DFT results

bare W(110) surface, reaction Mo(PhEt)2 → C16H19Mo* + H* (by C-H scission; Mo(PhEt)2 = bis(ethylbenzene)molybdenum) at a full inhibitor layer of aniline (bound by aniline → C6H6N* + ½ H2; 2.7 per nm²), less one molecule per cell,, 1.48 nm² supercell; r2SCAN+rVV10; reacting C-H distance at the transition state 1.41 Å; reacting H-W distance at the transition state 1.86 Å; reacting C-W distance at the transition state 2.56 Å